Simulation summary

SCAN+rVV10 predicts that the (101) surface of TlAlPo2 (I4/mcm) (10.7 Å film) has an ionization potential of 5.0 eV.
rVV10 predicts that a Sb atom occupying an In lattice site (Sb_In) in Bi2Te3-type In2Te3 (on 1 of 14 sublattice sites) has an electronic density of states near the Fermi level (within about 0.4 eV) of 0.388 states/eV per atom.
vdW-DF2 gives WAs2 (Cmc21) (remark: doubtful: it includes the strain energy of another functional's geometry) a ΔH_f of 0.3 eV/atom.
MACE-MPA-0 (machine-learned potential) predicts that Ga5SnP2As2Sb2 (Cm) (distant pair) has a pairwise interaction energy ΔE_int (positive = repulsive) of 0.134 eV.
DFT (r2SCAN) predicts that a neutral Ir-on-In antisite (site 1 of 2) in IrIn8O8 (I4/mmm) (34-atom cell) has a mean outward relaxation of the nearest neighbours around the defect of -0.208 Å and a greatest distance moved by any host atom of 0.209 Å.
hybrid DFT (HSE06) predicts that K4OBr2(100) (I4/mmm) (5.1 Å slab) has an electron affinity of 1.2 eV.
BEEF-vdW gives a Ga atom occupying a Si lattice site (Ga_Si) (9-fold site) in BaRh6Si4 (P-6m2) (on 1 of 12 sublattice sites) (remark: doubtful: it includes the strain energy of another functional's geometry) a substitution energy E_sub of 1.2 eV.
DFT (PBEsol) gives La2Sc2Bi2P(100) (I4/mmm) (7.3 Å slab) a vacuum work function of 3.3 eV.
DFT-LDA predicts that a neutral Ni-on-Ag antisite (Ni_Ag) in Ni3AgAl4 (P4/mmm) (supercell size: 32 atoms) has an electronic density of states near the Fermi level (within about 0.4 eV) of 0.382 states/eV per atom.
DFT (PBEsol) gives Hf2MoZn2(100) (Cmmm) (5.4 Å slab) an electronic density of states near the Fermi level (within about 0.2 eV) of 1.014 states/eV per atom.
r²SCAN+rVV10 gives a Mg atom occupying an Ag lattice site (Mg_Ag) in NaAgO (Cmme) (on 1 of 8 sublattice sites) a substitution energy E_sub of -1.4 eV.
DFT (PBEsol) predicts that InGa2AlSe6(110) (C2/c) (8.4 Å slab) has a theoretical bandgap of 1.0 eV.
TASK predicts that a vanadium atom occupying a Pt lattice site in PtS (P42/mmc) (on 1 of 16 sublattice sites) (remark: doubtful) has a net μ_spin per cell of 3 Bohr magnetons.
DFT (r2SCAN) predicts that RbNa2AuO2(010) (Pnnm) (10.1 Å slab) has a theoretical bandgap of 1.8 eV.
hybrid DFT (HSE06) predicts that a thin film exposing the (101) face of SrRuGa (approximately 8 Å thick, indexed in the unit cell of the ordered structure) (remark: doubtful: this k-mesh is coarse for a metal) has a vacuum work function of 3.5 eV.
DFT (r2SCAN) gives a neutral Si vacancy (site 1 of 3) in SiGe (C2) (30-atom cell) a mean outward relaxation of the nearest neighbours around the defect of -0.246 Å and a greatest distance moved by any host atom of 0.373 Å.
DFT (r2SCAN) gives a neutral interstitial He atom (He_i) in Fe2AlGe (Pm-3m) (supercell size: 32 atoms) a greatest distance moved by any host atom of 0.201 Å.
DFT (PBEsol) predicts that Mn substituting for Zn (site 1 of 2) in Cd2Zn3O5 (R-3m) (1 in 12) (remark: doubtful: the moment doesn't fit the electron count, so bands are partly filled on this k-mesh) has an electronic density of states near the Fermi level (within about 0.4 eV) of 0.061 states/eV per atom, a spin polarisation near the Fermi level of 69.89 %, a net μ_spin per cell of 4.594 Bohr magnetons and a maximum local spin moment of 3.925 Bohr magnetons.
DFT (r2SCAN) predicts that Rh2PdZn3(101) (P4/mmm) (11.3 Å slab) has an electronic density of states near the Fermi level (within about 0.2 eV) of 0.472 states/eV per atom.
DFT (PBEsol) gives ScTi3(001) (Cmcm) (4.7 Å slab) an electronic density of states near the Fermi level (within about 0.2 eV) of 1.554 states/eV per atom.
hybrid DFT (HSE06) gives Ta2SnO6(010) (C2/m) (7.7 Å slab) a surface energy per unit area of 0.5 J m⁻².
DFT (PBEsol) predicts that KTaO3(110) (C2/c) (7.8 Å slab) has an ionization potential of 5.1 eV.
hybrid DFT (HSE06) gives a N atom occupying an O lattice site (N_O) (next to 1 Ti and 2 V) in TiVO4 (I41md) (on 1 of 24 sublattice sites) (remark: doubtful: it includes the strain energy of another functional's geometry) a substitution energy E_sub of 3.6 eV.
PET-OMat-S+D3(BJ) (machine-learned potential) predicts that Cd3ZnSTeSe2 (Amm2) has a ΔH_f of -0.5 eV/atom.